Zn₈N₃H₈O₂F₁₁ (No. 6) was studied in HSE06 hybrid DFT, where its calculated minimum direct band gap equals 4.87 eV, its density equals 3.69 g cm⁻³ and its signed distance to the hull of all other phases (positive above) equals 19 meV atom⁻¹.
a (100)-oriented Ag₂Y₅Sb surface (No. 140) was studied in r2SCAN+rVV10, where its surface energy equals 1.2 J/m^2.
Ga₇Se₁₀ (No. 5) was studied in r2SCAN+rVV10, where its formation energy per atom equals -0.7 eV/atom.
Within r2SCAN meta-GGA, Mg₂₃Y₃Nd₃ (No. 160) is found to have a shear modulus μ of 22 GPa and a modulus of elasticity of 55 GPa.
Within r2SCAN+rVV10, a (213̄0)-oriented BeZn₃Te₄ surface (No. 186) is found to have a surface energy of 0.4 J/m^2.
Within r2SCAN meta-GGA, SnPdTh (No. 216) is found to have a net magnetization of 0.0 μB per atom.
BaAl₂O₄ (barium monoaluminate) (No. 166) was studied in r2SCANh, where its net magnetization equals 0.0 μB per atom.
AlZnPSe (No. 156) was studied in r2SCAN+rVV10, where its density equals 3.94 g cm⁻³, its signed distance to the hull of all other phases (positive above) equals 20 meV atom⁻¹ and its cohesive energy E_c equals 3.68 eV/atom.
Within r2SCAN+rVV10, Y₃KS₅ (No. 63) is found to have a shear modulus μ of 29 GPa and a modulus of elasticity of 74 GPa.
The (021) surface of ThSiO (Cmcm) was studied in r2SCAN meta-GGA (remark: on (021), N next to Th, H to Si and Th), where its r²SCAN barrier height ΔE‡ for dissociating adsorbed NH₃ equals 0.95 eV, its r2SCAN saddle-point energy for NH₃ dissociation equals -0.04 eV and its DFT-r2SCAN energy of side-by-side NH₃ dissociation products equals -0.53 eV.
Ta₄KC₃N₂ (No. 166) was studied in r2SCAN meta-GGA, where its area-weighted mean surface energy from the Wulff construction equals 0.97 J/m^2, its fraction of the Wulff shape covered by the predominant {hkl} family equals 55 %, its degree of flatness of the equilibrium particle shape equals 2.18, its elongation of the equilibrium morphology equals 1, its sphericity of the Wulff shape equals 0.77 and its ΔE_f (5 nm particle) equals -0.691 eV/atom.
Within r2SCAN+rVV10, a (110)-oriented MoIn₂₃As₇Te₂₄Se surface (No. 8) is found to have a surface energy of 0.4 J/m^2.
Ba₃NbVO₉ (No. 1) was studied in HSE06 hybrid DFT, where its calculated band gap equals 5.1 eV.
a (112̄0)-oriented Mo₃AlSi₂ON₈H₃ surface (No. 156) was studied in r2SCAN+D4, where its ionization potential equals 4.0 eV.
Within r2SCAN+U, CrSr₂GeO₆ (No. 225) is found to have a max. atomic moment of 1.68 μB, a net magnetization of 0.00 T and an energy of the lowest non-ferromagnetic order relative to the ferromagnetic state of -11.2 meV per magnetic atom.
Within r2SCAN+rVV10, BaLa2O2N (P-3m1) is found to have a cell volume per atom of 19 Å^3/atom.
Within r2SCAN+rVV10, BiNaKS₂ (No. 2) is found to have a cell volume per atom of 29 Å^3/atom.
ReTeSe (No. 2) was studied in r2SCAN+rVV10, where its formation energy per atom equals -0.2 eV/atom.
Within HSE06 hybrid DFT, CdBeGe₂As₄ (No. 82) is found to have a calculated minimum direct band gap of 1.10 eV, a calculated band gap with SOC of 0.90 eV, a density of 5.24 g cm⁻³ and a signed distance to the hull of all other phases (positive above) of 41 meV atom⁻¹.
Within HSE06 hybrid DFT, Ti3O3N2 (Cmcm) is found to have a calculated band gap of 2.7 eV.
2H-vanadium(IV) selenide was studied in r2SCAN+rVV10, where its formation energy per atom equals -0.8 eV/atom.
Within HSE06 hybrid DFT, Na8Bi7SbO24 (R3) is found to have a calculated band gap of 2.8 eV.
Within r2SCAN meta-GGA, Mg₃Ca₃Te₂O₁₂ (No. 230) is found to have a shear modulus μ of 65 GPa and a modulus of elasticity of 162 GPa.
Within r2SCAN meta-GGA, PdInSn (Cmce) is found to have a cell volume per atom of 21 Å^3/atom.